Formula & Space group & Theory & V/N [Å3/atom] \\
\hline
In$_{5}$P$_{2}$As$_{2}$Sb & Cm & r2SCAN+D3(BJ)-ATM & 28.2 \\
Ti$_{3}$Sn & Pm$\bar{3}$n & mBEEF & 17.6 \\